According to optB88-vdW//rev-vdW-DF2, the reaction Ru(Cp)* → Ru(cyclo[CCHCHCHCH])* + H* on Ru(0001) precovered with 3.9 O per nm² (lateral cell area: 1.02 nm²) (remark: the same calculation in rev-vdW-DF2 missed its lab check on clean surfaces' barriers) has an activation barrier from the adsorbed reactant of 1.08 eV, a reverse activation barrier from the separately adsorbed products of 0.35 eV and an energy of the transition state less that on the clean surface, both relative to the gas of 0.54 eV. At the rev-vdW-DF2 level, the loss of one O atom from adsorbed MoOF to the Mo(321) surface, leaving MoF* and O* (remark: this method missed its lab check) shows an activation barrier from the adsorbed reactant of 0.57 eV.